Computed values

orthorhombic NbCr3Ta2C6 [Pmmm]
functional: rSCAN
remark: doubtful: it includes the strain energy of another functional's geometry
E_mix (ref. Ta5NbC6 and Cr5NbC6, both Pmmm): 52.65 meV per atom